Calculated properties

Crystal	Case	Theory	Remark	Result
gas-phase dissociation Sb(OEt)3 → Sb(OEt)2 + OEt	-	B2GP-PLYP-D3(BJ)//ωB97X-D3(BJ)	not checked against measurements; a structure keeps a stray imaginary mode	bond dissociation energy at 0 K 3.29 eV
H/Si(111) at a coverage of one H on every top-layer Si atom	etch step (*Si)GeBr3 + HCl(g) → *SiH + GeBr3Cl(g) (HCl breaking the last Ge-Si back bond), 1.15 nm² surface cell	r2SCAN+rVV10	not checked against measurements	energy of adsorption before reaction (negative = favourable) -0.24 eV; energy of the separated products relative to the separated reactants 0.18 eV; reaction energy before product desorption (relative to isolated reactants) -0.05 eV; desorption energy E_des of the volatile product 0.23 eV
O_i in a melt-quenched a-InGaZnO₄ model, dT/dt = -270 K/ps during the quench	at a site where it rests at charge 0 as a peroxide ion, with O bonded to Zn at 1.91 Å, Ga at 2.05 Å, and O bonded to Ga at 1.98 Å, Zn at 1.99 Å	DFT-HSE06	a learned potential made the glass; not checked against measurements, and a related check on crystals missed; a single hole may be bound too weakly; one site in one model	(0/1−) CTL below the CBM 1.10 eV; (1−/2−) CTL below the CBM 1.10 eV; (0/1−) CTL above the VBM 1.35 eV; (1−/2−) CTL above the VBM 1.35 eV
gaseous AlFI2	-	RPBE//r2SCAN+rVV10	only r2SCAN+rVV10 has a lab check's verdict	ΔE_dim per dimer, negative when the dimer is bound -1.23 eV